Simulation summary

r2SCAN+rVV10//rev-vdW-DF2 predicts that the reaction AlH2(N(CH3)2)* → AlH(N(CH3)2)* + H* on Al-terminated D023-ZrAl3(110) (remark: the same calculation in rev-vdW-DF2 missed its lab check) has an energy barrier for the surface reaction from the adsorbed initial state of 0.32 eV and a transition-state energy relative to the gas-phase reactant of -2.44 eV.